- BaSnO3/LaAl0.5Lu0.5O3 on NdScO3(001): a dielectric-dependent hybrid+SOC VBO (BaSnO3 relative to LaAl0.5Lu0.5O3) -0.815 eV, calculated band gap of BaSnO3 3.632 eV, calculated band gap of LaAl0.5Lu0.5O3 6.441 eV